Simulation summary

compound & space group & case & functional & surface energy [J/m2] \\
\hline
Sn$_{2}$AuRh & P$\bar{3}$m1 & (01$\bar{1}$1) surface plane & r2SCAN meta-GGA & 1.05 \\